Q: What does r²SCAN give for the (2-10) surface of Ni13Pt2 in P-1?
A: The work function is 4.8 eV.

Task: estimate the r²SCAN result for the (101̄0) face of C1 Fe6 Sb2 in P3̄m1.
Answer: work function 4.4 eV